DFT results

At the PBEsol level, a film, in (001) orientation, of As2GeNi5 (~11 Å thick, indexed on the ordered crystal's axes, outermost As replaced by Sb) shows a computed energy gap of 0.00 eV.

According to r2SCAN, a substitutional Mn impurity at the Pt site (Mn_Pt) in AuCu6Pt (P4/mmm) (1 in every 4 substituted) has a D(E) averaged from about 0.4 eV below to about 0.4 eV above E_F of 0.286 states/eV per atom, a spin polarization near E_F of -14.66 %, a total magnetization of the cell of 4.36 μB and a maximum local spin moment of 4.086 μB.

According to r²SCAN+rVV10, a neutral As-on-I antisite in TeAsI (P21/m) (24-atom cell, from the pure elements) (remark: doubtful: it includes the strain energy of another functional's geometry) has a defect formation energy of 2.18 eV.

According to r2SCAN, the AlCoTa4(1 0 1) surface (P4/mcc) (thickness t = 7.8 Å) has a D(E) averaged from about 0.2 eV below to about 0.2 eV above E_F of 0.926 states/eV per atom.

At the LDA level, a neutral vacant S site (Va_S) (site 3 of 3) in MoS3TeV (P-6m2) (36-atom supercell, referenced to the pure elements) (remark: doubtful: it includes the strain energy of another functional's geometry) shows a defect formation energy of 1.67 eV.

According to PBEsol+DMFT, 1T-NbS2 (P-3m1) has a largest long-lived d-shell local moment in the paramagnetic state of 0.182 μB, a largest instantaneous d-shell magnetic moment of 1.683 μB and a mass enhancement m*/m of 1.129.

At the PET-OMAD-S (machine-learned potential) level, BMgRh3 (Pm-3m) shows an E_form of -0.39 eV per atom.

According to LDA, the AuBaBi2Pt(0 1 0) surface (P2_1/m) (thickness t = 9.8 Å) has a computed energy gap of 0.00 eV.